With transition-state theory on r²SCAN+rVV10, we obtain for triisobutylaluminium adsorbed on amorphous SiO2 with 4.1 OH per nm² (1.45 nm² cell, gas at 10 Pa) (remark: not checked against measurements; one patch of a glass that a learned potential made; the slab has a lower form) a log₁₀ of the equilibrium fractional surface coverage of the undissociated molecule at 250 °C, reactions excluded of -1.7.
Calculations on bis(ethylcyclopentadienyl)ruthenium adsorbed on a full inhibitor layer of CF3COOH (bound by CF3COOH + NH2* → C2O2F3* + NH3; 3.4 per nm²) on amorphous Si3N4 with 4.3 NH2 and 4.3 NH per nm² (1.16 nm² cell, gas at 10 Pa) with transition-state theory on rev-vdW-DF2//r²SCAN+rVV10 (remark: not checked against measurements; one patch of a glass that a learned potential made; the slab has a lower form; with estimated vibrations) yield a log₁₀ of the equilibrium fractional surface coverage of the undissociated molecule at 250 °C, reactions excluded of -9.7.
Calculations on bis(tert-butylimido)bis(dimethylamido)molybdenum adsorbed on clean Mo(110) surface (surface cell area 1.54 nm², p = 10 Pa) with transition-state theory on optB88-vdW//r²SCAN+rVV10 (remark: not checked against measurements) yield a log₁₀ of the equilibrium fractional surface coverage of the undissociated molecule at 250 °C, reactions excluded of 0.0.
Calculations on (1-ethyl-1,4-cyclohexadiene)(ethylbenzene)ruthenium adsorbed on clean W(110) surface (surface cell area 1.13 nm², p = 10 Pa) with transition-state theory on rev-vdW-DF2//r²SCAN+rVV10 (remark: this method missed its lab check on desorption; crowded by its periodic images; the adsorbed molecule has a nearly broken bond) yield a log₁₀ of the equilibrium fractional surface coverage of the undissociated molecule at 250 °C, reactions excluded of 0.0.
Calculations on tricarbonyl(2,3-dimethylbutadiene)ruthenium adsorbed on a full inhibitor layer of (dimethylamino)trimethylsilane (bound by SiMe3(NMe2) → SiC5H14N* + ½ H2; 1.9 per nm²) on bare Ru(0001) (1.57 nm² cell, gas at 10 Pa) with transition-state theory on r²SCAN+rVV10 (remark: not checked against measurements; it binds more strongly between the inhibitors; with estimated vibrations) yield a log₁₀ of the equilibrium fractional surface coverage of the undissociated molecule at 250 °C, reactions excluded of -10.0.
Calculations on aniline adsorbed on Si(100)-(2×1), with one H on each dimer atom (1.18 nm² cell, gas at 10 Pa) with transition-state theory on r²SCAN+rVV10 (remark: not checked against measurements) yield a log₁₀ of the equilibrium fractional surface coverage of the undissociated molecule at 250 °C, reactions excluded of -9.2.
With transition-state theory on rev-vdW-DF2//r²SCAN+rVV10, we obtain for MoCl5 adsorbed on a full inhibitor layer of phenol (bound by phenol + OH* → C6H5O* + H2O; 3.6 per nm²) on amorphous Al$_2$O$_3$ surface with an OH density of 7.2 nm⁻² (surface cell area 1.11 nm², p = 10 Pa) (remark: not checked against measurements; one patch of a glass that a learned potential made; the slab has a lower form; with estimated vibrations) a log₁₀ of the equilibrium fractional surface coverage of the undissociated molecule at 400 °C, reactions excluded of -8.9.
With transition-state theory on optB88-vdW//r²SCAN+rVV10, we obtain for tetrakis(dimethylamido)hafnium adsorbed on a full inhibitor layer of acetic acid (bound by AcOH → C2H3O2* + ½ H2; 5.6 per nm²), less one molecule per cell, on clean TiN(100) surface (surface cell area 1.78 nm², p = 10 Pa) (remark: not checked against measurements; its electronic state is in doubt; with estimated vibrations) a log₁₀ of the equilibrium fractional surface coverage of the undissociated molecule at 250 °C, reactions excluded of -2.6.
Calculations on bis(cyclopentadienyl)cobalt adsorbed on a full inhibitor layer of acetylacetone (enol) (bound by Hacac → C5H7O2* + ½ H2; 2.7 per nm²) on bare Cu(111) (1.48 nm² cell, gas at 10 Pa) with transition-state theory on r²SCAN+rVV10 (remark: not checked against measurements; the inhibitors move aside, over an unknown barrier; with estimated vibrations) yield a log₁₀ of the equilibrium fractional surface coverage of the undissociated molecule at 250 °C, reactions excluded of -6.4.
Calculations on HfCl4 adsorbed on AlN(0001) with θ(NH$_2$) = 0.75 and θ(NH$_3$) = 0.25 per top-layer Al atom (surface cell area 1.00 nm², p = 10 Pa) with transition-state theory on rev-vdW-DF2//r²SCAN+rVV10 (remark: not checked against measurements; the polar slab has an unscreened field) yield a log₁₀ of the equilibrium fractional surface coverage of the undissociated molecule at 250 °C, reactions excluded of -3.1.
With transition-state theory on rev-vdW-DF2//r²SCAN+rVV10, we obtain for trimethoxy(propyl)silane adsorbed on amorphous HfO$_2$ surface with an OH density of 6.7 nm⁻² (surface cell area 1.19 nm², p = 10 Pa) (remark: not checked against measurements; one patch of a glass that a learned potential made) a log₁₀ of the equilibrium fractional surface coverage of the undissociated molecule at 250 °C, reactions excluded of -6.0.
Calculations on MoO2Cl2 adsorbed on a full inhibitor layer of butanethiol (bound by BuSH → C4H9S* + ½ H2; 5.4 per nm²) on clean Pt(111) surface (surface cell area 1.67 nm², p = 10 Pa) with transition-state theory on optB88-vdW//r²SCAN+rVV10 (remark: not checked against measurements; with estimated vibrations) yield a log₁₀ of the equilibrium fractional surface coverage of the undissociated molecule at 400 °C, reactions excluded of -8.2.
Calculations on PH3 adsorbed on Ge(100)-2×1:H, with a single H on every dimer atom (surface cell area 1.28 nm², p = 10 Pa) with transition-state theory on optB88-vdW//r²SCAN+rVV10 (remark: not checked against measurements) yield a log₁₀ of the equilibrium fractional surface coverage of the undissociated molecule at 250 °C, reactions excluded of -8.1.
With transition-state theory on rev-vdW-DF2//r²SCAN+rVV10, we obtain for tetrakis(dimethylamido)hafnium adsorbed on a full inhibitor layer of acetic acid (bound by AcOH + OH* → C2H3O2* + H2O; 3.9 per nm²) on amorphous Ta$_2$O$_5$ surface with an OH density of 4.7 nm⁻² (surface cell area 1.27 nm², p = 10 Pa) (remark: not checked against measurements; one patch of a glass that a learned potential made; the slab has a lower form; with estimated vibrations) a log₁₀ of the equilibrium fractional surface coverage of the undissociated molecule at 250 °C, reactions excluded of -13.5.
With transition-state theory on HSE06-D3(BJ)//r²SCAN+rVV10, we obtain for tetrakis(dimethylamido)hafnium adsorbed on a full inhibitor layer of acetic acid (bound by AcOH + OH* → C2H3O2* + H2O; 3.4 per nm²) on native oxide of tungsten, modeled as amorphous WO$_3$ with 4.1 OH per nm² (surface cell area 1.46 nm², p = 10 Pa) (remark: not checked against measurements; its electronic state is in doubt; may be too low, as electrons probably enter the slab's coarsely sampled conduction band; one patch of a glass that a learned potential made; with estimated vibrations) a log₁₀ of the equilibrium fractional surface coverage of the undissociated molecule at 250 °C, reactions excluded of -8.9.
Calculations on tetraisopropoxohafnium adsorbed on amorphous TiO2 with 4.1 OH per nm² (1.46 nm² cell, gas at 10 Pa) with transition-state theory on HSE06-D3(BJ)//r²SCAN+rVV10 (remark: not checked against measurements; one patch of a glass that a learned potential made) yield a log₁₀ of the equilibrium fractional surface coverage of the undissociated molecule at 250 °C, reactions excluded of 0.0.